First-principles data

r²SCAN run on tetragonal Pb₂DyNa in P4/mmm finished: ρ = 8.79 g/cm^3, energy relative to the most stable decomposition products = 35 meV/atom, DOS at EF = 0.34 per eV per atom
r²SCAN+rVV10 run on AlB2-type niobium diboride finished: ρ = 6.89 g/cm^3, cohesive energy = 7.23 eV per atom, DOS at EF = 0.33 per eV per atom; vs observed: density 6.97 g/cm³ (hexagonal), cohesive energy 7.05 eV per atom (hexagonal, atomization energy from thermochemical data at 298 K)
r²SCAN run on monoclinic Ni₂GeP₅ in C2/m finished: ρ = 4.70 g/cm^3, energy relative to the most stable decomposition products = 51 meV/atom, cohesive energy = 4.05 eV per atom, DOS at EF = 0.36 per eV per atom
r²SCAN+rVV10 run on monoclinic HgCa₂O₂Cl₂ in C2/m finished: ρ = 4.47 g/cm^3, energy relative to the most stable decomposition products = -26 meV/atom, cohesive energy = 4.28 eV per atom
r²SCAN run on tetragonal scheelite erbium niobate finished: ρ = 7.45 g/cm^3, energy relative to the most stable decomposition products = -105 meV/atom
r²SCAN run on RuAl2 in Fddd finished: ρ = 6.24 g/cm^3, energy relative to the most stable decomposition products = -82 meV/atom, cohesive energy = 5.26 eV per atom; vs observed: density 6.206 g/cm³ (X-ray)
r²SCAN+rVV10 run on orthorhombic Ti₂Ag₂P₂S₁₁ in Pnma finished: ρ = 3.45 g/cm^3, energy relative to the most stable decomposition products = -8 meV/atom, cohesive energy = 4.06 eV per atom
r²SCAN+rVV10 run on orthorhombic KInBr₄ (potassium tetrabromoindate) in Ama2 finished: ρ = 3.61 g/cm^3, energy relative to the most stable decomposition products = 16 meV/atom, cohesive energy = 2.91 eV per atom
r²SCAN run on monoclinic Sr₂BaBr₅Cl in Pm finished: ρ = 4.51 g/cm^3, energy relative to the most stable decomposition products = 13 meV/atom, cohesive energy = 4.04 eV per atom
r²SCAN run on monoclinic CaAs₃ in C2/m finished: ρ = 4.70 g/cm^3, energy relative to the most stable decomposition products = -25 meV/atom, cohesive energy = 3.35 eV per atom, DOS at EF = 0.05 per eV per atom; vs observed: CaAs3 (CaP3 type, P-1): density 4.78 g/cm³ (X-ray density, X-ray diffraction)
r²SCAN run on cubic Pb₃Cd in Pm3̄m finished: ρ = 10.43 g/cm^3, energy relative to the most stable decomposition products = 52 meV/atom, cohesive energy = 2.33 eV per atom, DOS at EF = 0.44 per eV per atom
r²SCAN+rVV10 run on Hf3ZnN in Cmcm finished: ρ = 12.65 g/cm^3, energy relative to the most stable decomposition products = -48 meV/atom, cohesive energy = 6.32 eV per atom, DOS at EF = 0.61 per eV per atom
r²SCAN+rVV10 run on AgCuHgI2Br2 in C2 finished: ρ = 6.00 g/cm^3, energy relative to the most stable decomposition products = 30 meV/atom, cohesive energy = 2.33 eV per atom
r²SCAN run on Pr4Sc5Rh7O24 in P21/c finished: ρ = 6.86 g/cm^3, energy relative to the most stable decomposition products = 47 meV/atom
r²SCAN run on monoclinic Al₂Zn₂SbN₅ in C2 finished: ρ = 5.29 g/cm^3, cohesive energy = 4.27 eV per atom
r²SCAN+rVV10 run on rhombohedral Cd₅Te₄Cl₂ in R3m finished: ρ = 5.16 g/cm^3, energy relative to the most stable decomposition products = 58 meV/atom, cohesive energy = 2.46 eV per atom